Calculated properties

Pt2NiPdAu2Ga2 (P4mm, tetragonal)
functional: OFR2
electronic density of states near the Fermi level (within about 0.4 eV): 0.330 states/eV per atom

zinc oxide (R3m, rhombohedral), (11-20) surface plane, 6.4 Å slab
functional: HSE06 hybrid DFT
ionization potential: 6.89 eV
lab value: ZnO (P63mc): ionisation energy = 7.82 eV (photothreshold)

GaAl4P4As (Cm, monoclinic)
functional: WC
calculated min. direct gap: 1.764 eV

MgSc2GeO6 (R3, rhombohedral), Sb-for-Ge substitution (SbGe), 14.3% Sb doping
functional: CAM-B3LYP
calculated gap between the highest occupied and lowest unoccupied levels: 4.436 eV
net μ_spin per cell: 1 μB
maximum atom-resolved spin moment: 0.355 μB

Hf4VC5 (R-3m, rhombohedral), neutral antisite vanadium on the Hf sublattice (site 2 of 2), 30-atom simulation cell
functional: r2SCAN+SOC
electronic density of states near the Fermi level (within about 0.4 eV): 0.271 states/eV per atom

Na2NiPbO4 (P2/m, monoclinic), F-for-O substitution (FO) (next to 3 Na, 2 Ni and 1 Pb), 12.5% F doping
functional: DFT (PBEsol)
remark: doubtful: the moment doesn't fit the electron count, so bands are partly filled on this k-mesh
net μ_spin per cell: 4.704 μB
maximum atom-resolved spin moment: 1.546 μB

LiSrCrF6 (P312), neutral Sr interstitial, 27-atom cell, from the pure elements
functional: rev-vdW-DF2
remark: doubtful: it includes the strain energy of another functional's geometry
E_form: -0.53 eV

CdI2-type calcium iodide
functional: DFT-LDA
hole eff. mass (directional harmonic avg.): 0.817 mₑ

TaCo4Al3 (I4/mmm), Zn substituting for Al (site 2 of 2), 1 in 12
functional: DFT (PBEsol)
remark: doubtful
substitution energy: 1.02 eV

Ag2ZnF5 (Cmcm, orthorhombic), (110) surface plane, 8.0 Å slab
functional: DFT (PBEsol)
electronic density of states near the Fermi level (within about 0.2 eV): 0.622 states/eV per atom

PdCo7Si2Ge2 (Pm)
functional: r2SCAN meta-GGA
electronic density of states near the Fermi level (within about 0.4 eV): 0.619 states/eV per atom
spin polarization around the Fermi energy: -41.04 %
maximum atom-resolved spin moment: 1.280 μB

TiNiAg (I4mm, tetragonal), (110) surface plane, 6.7 Å slab
functional: r2SCAN meta-GGA
γ_surf: 1.72 J m-2

Pd7Ag6 (R-3m, rhombohedral), neutral Ag vacancy (VAg) (8-fold site), 52-atom simulation cell
functional: TM
electronic density of states near the Fermi level (within about 0.4 eV): 0.613 states/eV per atom

SrPt2CuSi2 (P-3m1, trigonal), (10-10) surface plane, 3.6 Å slab
functional: HSEsol
remark: doubtful: it includes the strain energy of another functional's geometry
γ_surf: 1.79 J m-2

zinc metagermanate ilmenite, Pt-for-Zn substitution (PtZn), 1 of 8 replaced
functional: r2SCAN+rVV10
net μ_spin per cell: 2 μB
maximum atom-resolved spin moment: 1.291 μB

cubic dititanium carbide, neutral Ti vacancy (VTi), in the titanium-rich limit, using a cell of 24 atoms
functional: DFT (PBEsol)
E_form: 5.22 eV